Calculated properties

Calculations on the (112) antiphase boundary in AlSb [F-43m, #216] (mean of two inequivalent boundaries) with r2SCAN (remark: not checked against measurements; the two boundaries charge each other, so it depends on their spacing) yield a planar fault energy of 603 mJ/m².